Computed values

Compound, Space group, System, Method, Remark, net magnetic moment μ [μ_B/atom]
Pd9MnTa2, No. 139, "I4/mmm-type order, 56% pairs of dissimilar atoms", PBEsol, -, 0.41
Ba3MgFe2O9, P-3m1, -, HSE06, -, 0.00
Pt2CoMo, No. 123, -, r2SCAN, -, 0.71
Rh2PuSi2, No. 139, +2% equibiaxial strain in (100), TASK, not the ground state, 1.15